[r²SCAN] Au2 Ta1 [P4/nmm, tetragonal]: net magnetic moment = 0.00 μB per atom
[r²SCAN] As1 Co1 Nd1 O1 [P4/nmm, tetragonal]: density = 7.37 g/cm³, energy above competing phases = -36 meV/atom, states at Fermi level = 0.23 per eV per atom
[PBEsol] Dy2 Mg1 S4 [Cmc21, orthorhombic]: formation energy = -1.93 eV per atom
[r²SCAN] SrMoO3 [C2/c]: formation energy = -2.60 eV per atom [experiment: SrMoO3 (Pm-3m): formation enthalpy -306 kcal/mol (298 K)]
[r²SCAN] O8 V2 W1 [Cm, monoclinic]: density = 4.81 g/cm³, energy above competing phases = 25 meV/atom, cohesive energy = 6.03 eV/atom
[r2SCAN+rVV10] As2 Ge1 Hg1 Sn1 [Imma, orthorhombic], (001) surface plane: surface energy = 0.35 J/m²
[r2SCAN+rVV10] zirconium(IV) carbonate (Zr(CO3)2) [P42/nmc, tetragonal]: volume = 12.6 Å³ per atom
[HSE06] Ag3 O4 Pd1 Y1 [Pnma, orthorhombic]: calculated band gap = 2.32 eV
[r2SCAN+U] Cr1 Mn7 O8 [P42/mmc, tetragonal]: bulk modulus = 120 GPa
[r2SCAN+U] Al1 La1 Mn1 O4 [P1, triclinic]: density = 5.98 g/cm³, energy above competing phases = 39 meV/atom
[r²SCAN] lithium chloride (LiCl) [P63mc, hexagonal]: net magnetic moment = 0.00 μB per atom
[derived from G0W0@HSE06] Pt8ReO4(PO4)(SO4)6 [P2]: widening of HSE06's gap by G0W0 = 1.30 eV
[r2SCAN+rVV10] Au2 O4 Sn1 [C2, monoclinic]: net magnetic moment = 0.00 μB per atom
[r2SCAN+rVV10] I2 O1 W1 [Pm, monoclinic]: volume = 28.3 Å³ per atom
[r²SCAN] Sr5VSb4 [P1] (remark: the magnetic order is undecided): net magnetic moment = 0.03 μB per atom
[r²SCAN] C3 Cr5 Mg2 [R-3m, rhombohedral], without spin polarization: density = 5.06 g/cm³, cohesive energy = 4.18 eV/atom, states at Fermi level = 0.922 per eV per atom